Calculated properties

- clean Mo(110), surface Mo atom (bonded to 10 Mo, and to Zn of the adsorbate; level with the adsorbate-free surface's top heavy atom; one of 4 alike) beside the adsorbed product of the step ZnEt* → Zn* + Et* (earlier: ZnEt2 dissociates at its bond to Et), adsorbed at a surface density of 0.89 × 10¹⁴ per cm²: PBEsol ΔSCF on r2SCAN+rVV10 geometries (remark: its lab check passed, but had no case like this; the product may have lower forms) binding energy Eb of the molybdenum 3d5/2 level with respect to the Fermi energy after calibration to one experimental line 227.59 eV, XPS chemical shift of Mo 3d5/2 from the substrate component -0.31 eV